With HSE, we obtain for Rb2Hg3Te4 (Ibam) a theoretical minimum direct band gap of 1.97 eV.

With HSE, we obtain for Ca2 S5 Y2 (P4/m) a theoretical minimum direct band gap of 2.24 eV.

With r2SCAN0, we obtain for SrSiF6 (strontium fluorosilicate) (I4/m) a theoretical minimum direct band gap of 10.72 eV, a theoretical density of 2.91 g/cm^3 and a signed distance to the hull of all other phases (positive above) of 35 meV atom⁻¹.

With HSE, we obtain for O3 Yb1 Zr1 (Pnma) a theoretical minimum direct band gap of 1.82 eV.

With HSE, we obtain for Al1 B1 Be1 O4 (P21) a theoretical minimum direct band gap of 6.41 eV and a theoretical density of 2.77 g/cm^3.

Calculations on K2CuBi (Cmcm) with HSE yield a theoretical minimum direct band gap of 1.52 eV.

Calculations on BiTh3Se4Br (Pm) with HSEsol yield a theoretical minimum direct band gap of 0.54 eV, a theoretical density of 9.16 g/cm^3 and a signed distance to the hull of all other phases (positive above) of 61 meV atom⁻¹.

Calculations on Rb3ScF6 (R-3) with HSE yield a theoretical minimum direct band gap of 8.67 eV.

Calculations on Sc2Cl3 (C2/m) with HSE yield a theoretical minimum direct band gap of 1.14 eV.

Calculations on Ba2 Cd1 O6 W1 (I4/m) with HSE yield a theoretical minimum direct band gap of 4.78 eV.

Calculations on As2 Cs2 La1 Na1 (Ibam) with r²SCAN yield a theoretical minimum direct band gap of 1.52 eV.

With HSE, we obtain for Na2TiWO4 (Pmma) a theoretical minimum direct band gap of 2.09 eV.

Calculations on O8 P2 Pb1 Sr2 (R3m) with r2SCAN+rVV10 yield a theoretical minimum direct band gap of 5.11 eV.

With r2SCAN0, we obtain for BeCO3 (beryllium carbonate) (P3121) a theoretical minimum direct band gap of 9.58 eV, a theoretical density of 2.69 g/cm^3 and a signed distance to the hull of all other phases (positive above) of 33 meV atom⁻¹.

Calculations on F7 Mg2 Y1 (P-31m) with HSE yield a theoretical minimum direct band gap of 8.33 eV.

With r2SCAN+rVV10, we obtain for F8 K1 Ni2 (P-1) a theoretical minimum direct band gap of 0.41 eV.